Simulation summary

Mo3NbTi4N4 in I4mm was studied in HSEsol (remark: doubtful: the cells may differ in a second way, such as a distortion that only some of them made, so their differences needn't come from the stated change), where its energy relative to the composition-weighted average of TiMoN and TiNbN in their P4/nmm forms equals 29.67 meV per atom. LuCuO2 in P63/mmc (-1.5% biaxial strain in the (10-10) plane, other dimensions held) was studied in DD-RSH-CAM, where its theoretical min. direct gap equals 5.149 eV. Co3ZnY2 in R-3m was studied in MS1 (remark: doubtful: it relaxed to a cell whose proportions differ from the given one's by over 8%), where its total magnetic moment per atom equals 0.62 μ_B/atom. CsScW2O8 in P-3m1 was studied in r²SCAN, where its theoretical density equals 4.653 g cm⁻³, its mean NN distance equals 1.920 angstrom, its lattice parameter a equals 5.858 angstrom, its lattice parameter c equals 8.089 angstrom and its Sc-site bond length averaged over the 6 nearest neighbours equals 2.088 angstrom.